Simulation summary

gas-phase reaction VO(OEt)3 → VO(OEt)2 + OEt by ωB97M-V//PBE0-D3(BJ) (remark: not checked against measurements; unsure, as CCSD(T) disagrees) → bond dissociation enthalpy at 298 K 330.7 kJ mol⁻¹, reaction Gibbs energy, Δ_rG, at T = 298 K and p = 1 bar 274 kJ mol⁻¹, reaction Gibbs energy, Δ_rG, at T = 500 K and p = 1 bar 234 kJ mol⁻¹, reaction Gibbs energy, Δ_rG, at T = 700 K and p = 1 bar 194 kJ mol⁻¹
gas-phase reaction Rh(hfac)(cod) → Rh(cod) + hfac, cod: 1,5-cyclooctadiene, hfac: hexafluoroacetylacetonato by ωB97M(2)//PBE0-D3(BJ) (remark: not checked against measurements) → bond dissociation enthalpy at 298 K 484.5 kJ mol⁻¹
gas-phase reaction SCl → S + Cl by PBE0-D3(BJ) (remark: not checked against measurements) → bond dissociation enthalpy at 298 K 295.1 kJ mol⁻¹, reaction entropy at 298 K and 1 bar 97 J/(mol K)
gas-phase reaction SnCp2 → SnCp + Cp by ωB97M(2)//PBE0-D3(BJ) (remark: not checked against measurements) → bond dissociation enthalpy at 298 K 284.1 kJ mol⁻¹
the gas-phase reaction PtMe2(cod) → PtMe(cod) + Me, cod: 1,5-cyclooctadiene by CCSD(T)//PBE0-D3(BJ) (remark: not checked against measurements) → bond dissociation enthalpy at 298 K 300.9 kJ mol⁻¹
gas-phase reaction Hf(nPr)(NMe2)3 → Hf(NMe2)3 + nPr by ωB97M(2)//PBE0-D3(BJ) (remark: not checked against measurements) → bond dissociation enthalpy at 298 K 321.1 kJ mol⁻¹
gas-phase reaction MoO2Cl2(SMe2) → MoO2Cl2 + Me2S by CCSD(T)//PBE0-D3(BJ) → bond dissociation enthalpy at 298 K 58.8 kJ mol⁻¹
gas-phase reaction ReBr2 → ReBr + Br by ωB97M(2)//PBE0-D3(BJ) (remark: a ground state's spin is unsure) → bond dissociation enthalpy at 298 K 405.3 kJ mol⁻¹
gas-phase reaction GeBr3 → GeBr2 + Br by PBE0-D3(BJ) → bond dissociation enthalpy at 298 K 154.9 kJ mol⁻¹, reaction entropy at 298 K and 1 bar 125 J/(mol K)
gas-phase reaction Si(CH2tBu)(NMe2)3 → Si(NMe2)3 + CH2tBu by PBE0-D3(BJ) → bond dissociation enthalpy at 298 K 350.2 kJ mol⁻¹, reaction entropy at 298 K and 1 bar 238 J/(mol K)
gas-phase reaction LaCl3(thf) → LaCl3 + THF, thf: tetrahydrofuran by CCSD(T)//PBE0-D3(BJ) (remark: not checked against measurements) → bond dissociation enthalpy at 298 K 132.5 kJ mol⁻¹
gas-phase reaction PbCl4 → PbCl3 + Cl by r2SCAN-D4//PBE0-D3(BJ) → bond dissociation enthalpy at 298 K 238.6 kJ mol⁻¹
the gas-phase reaction GeMe3(SiMe3) → GeMe3 + SiMe3 by ωB97M(2)//PBE0-D3(BJ) → bond dissociation enthalpy at 298 K 319.0 kJ mol⁻¹
the gas-phase reaction PtCl2(PMe3)2 → PtCl2(PMe3) + PMe3 by r2SCAN-D4//PBE0-D3(BJ) (remark: not checked against measurements) → bond dissociation enthalpy at 298 K 204.2 kJ mol⁻¹
gas-phase reaction Ti(NMe2)3(NEt2) → Ti(NMe2)3 + NEt2 by r2SCAN-D4//PBE0-D3(BJ) (remark: not checked against measurements) → bond dissociation enthalpy at 298 K 317.6 kJ mol⁻¹
the gas-phase reaction Ca(OtBu)2 → Ca(OtBu) + OtBu by r2SCAN-D4//PBE0-D3(BJ) (remark: not checked against measurements) → bond dissociation enthalpy at 298 K 387.3 kJ mol⁻¹
gas-phase reaction WCl3(OiPr)3 → WCl3(OiPr)2 + OiPr by PBE0-D3(BJ) (remark: not checked against measurements) → bond dissociation enthalpy at 298 K 287.7 kJ mol⁻¹, reaction entropy at 298 K and 1 bar 207 J/(mol K)
gas-phase reaction SH2 → SH + H by ωB97M-V//PBE0-D3(BJ) (remark: not checked against measurements) → bond dissociation enthalpy at 298 K 381.2 kJ mol⁻¹, reaction Gibbs energy, Δ_rG, at T = 298 K and p = 1 bar 350 kJ mol⁻¹, reaction Gibbs energy, Δ_rG, at T = 500 K and p = 1 bar 328 kJ mol⁻¹, reaction Gibbs energy, Δ_rG, at T = 700 K and p = 1 bar 305 kJ mol⁻¹
the gas-phase reaction TeCl(OSiMe3) → TeCl + OSiMe3 by r2SCAN-D4//PBE0-D3(BJ) (remark: not checked against measurements; spin-orbit coupling is treated only roughly) → bond dissociation enthalpy at 298 K 261.1 kJ mol⁻¹
gas-phase reaction Rh(allyl)(CO)3 → Rh(CO)3 + allyl by r2SCAN-D4//PBE0-D3(BJ) (remark: not checked against measurements) → bond dissociation enthalpy at 298 K 216.4 kJ mol⁻¹
gas-phase reaction HfF4(NCMe) → HfF4 + MeCN, NCMe: acetonitrile by ωB97M(2)//PBE0-D3(BJ) (remark: not checked against measurements) → bond dissociation enthalpy at 298 K 77.2 kJ mol⁻¹
gas-phase reaction Sc(SiH3)Cl2 → ScCl2 + SiH3 by CCSD(T)//PBE0-D3(BJ) (remark: not checked against measurements) → bond dissociation enthalpy at 298 K 234.6 kJ mol⁻¹
the gas-phase reaction Ti(OMe)4(SMe2) → Ti(OMe)4 + Me2S by CCSD(T)//PBE0-D3(BJ) (remark: not checked against measurements) → bond dissociation enthalpy at 298 K 37.6 kJ mol⁻¹
gas-phase reaction AlMe2(OH) → AlMe(OH) + Me by PBE0-D3(BJ) (remark: not checked against measurements) → bond dissociation enthalpy at 298 K 330.7 kJ mol⁻¹, reaction entropy at 298 K and 1 bar 147 J/(mol K)
gas-phase reaction GeMe3(NHtBu) → GeMe3 + NHtBu by ωB97M(2)//PBE0-D3(BJ) (remark: not checked against measurements) → bond dissociation enthalpy at 298 K 352.0 kJ mol⁻¹
gas-phase reaction SnMe3(nBu) → SnMe3 + nBu by r2SCAN-D4//PBE0-D3(BJ) → bond dissociation enthalpy at 298 K 247.5 kJ mol⁻¹
gas-phase reaction GaMe3(C2H4) → GaMe3 + C2H4 by PBE0-D3(BJ) (remark: this method missed its lab check; a ligand is only loosely held) → bond dissociation enthalpy at 298 K 23.5 kJ mol⁻¹, reaction entropy at 298 K and 1 bar 132 J/(mol K)
gas-phase reaction AlEt3(NH2Me) → AlEt3 + MeNH2 by ωB97M(2)//PBE0-D3(BJ) (remark: this method missed its lab check) → bond dissociation enthalpy at 298 K 113.3 kJ mol⁻¹
gas-phase reaction NbCl5 → NbCl4 + Cl by PBE0-D3(BJ) (remark: not checked against measurements) → bond dissociation enthalpy at 298 K 281.9 kJ mol⁻¹, reaction entropy at 298 K and 1 bar 150 J/(mol K)
gas-phase reaction InMe2(OSiH3) → InMe(OSiH3) + Me by ωB97M(2)//PBE0-D3(BJ) (remark: not checked against measurements) → bond dissociation enthalpy at 298 K 265.4 kJ mol⁻¹
the gas-phase reaction Ni(CO)3(PF3) → Ni(CO)3 + PF3 by ωB97M-V//PBE0-D3(BJ) (remark: this method missed its lab check) → bond dissociation enthalpy at 298 K 102.7 kJ mol⁻¹, reaction Gibbs energy, Δ_rG, at T = 298 K and p = 1 bar 53 kJ mol⁻¹, reaction Gibbs energy, Δ_rG, at T = 500 K and p = 1 bar 18 kJ mol⁻¹, reaction Gibbs energy, Δ_rG, at T = 700 K and p = 1 bar -17 kJ mol⁻¹
the gas-phase reaction HfCl3(OtBu) → HfCl2(OtBu) + Cl by ωB97M-V//PBE0-D3(BJ) (remark: not checked against measurements) → bond dissociation enthalpy at 298 K 513.5 kJ mol⁻¹, reaction Gibbs energy, Δ_rG, at T = 298 K and p = 1 bar 469 kJ mol⁻¹, reaction Gibbs energy, Δ_rG, at T = 500 K and p = 1 bar 439 kJ mol⁻¹, reaction Gibbs energy, Δ_rG, at T = 700 K and p = 1 bar 409 kJ mol⁻¹